PBEsol on HSE06 geometries run on 4H-SiC [No. 186], complex formed by P at the C position and Sc at the Si position (P(C)–Sc(Si)), 4H polytype, charge +1, spin 1/2, on the quasi-cubic site of C and the quasi-cubic site of Si, about Cs symmetry, nucleus: Si with 4 C at 1.84 to 1.94 Å, 1.91 Å from the atom with the most spin (remark: the isotropic part lacks core polarization) finished: isotropic ²⁹Si hyperfine coupling a = 10.6 MHz, axial ²⁹Si hyperfine coupling b (A∥ = a + 2b) = 0.24 MHz
PBEsol on HSE06 geometries run on Si, complex formed by substitutional Te and substitutional Zn (Te(Si)–Zn(Si)), charge +1, spin 1/2, about Cs symmetry, nucleus: Si with 3 Si at 2.32 to 2.36 Å and 1 Zn at 2.39 Å, with the most spin, mean of 2 alike (remark: probably depends on the cell's size; the isotropic part lacks core polarization) finished: isotropic ²⁹Si hyperfine coupling a = -26.8 MHz, axial ²⁹Si hyperfine coupling b (A∥ = a + 2b) = -11.7 MHz